compound & case & theory & remark & gallium-71 quadrupolar coupling C_Q [MHz] \\
\hline
low-density amorphous InGaZnO$_{4}$ (5.53 g/cm³) & Ga atom (bonded to 4 O at 1.81 to 1.93 Å), defect-free, quenched sample 3 & r²SCAN with semicore states & such values missed their lab check; a learned potential made the glass & -26.5 \\